Calculated properties

GaFe8 (C2/m), (100) facet
functional: r2SCAN
γ_surf: 2.33 J/m^2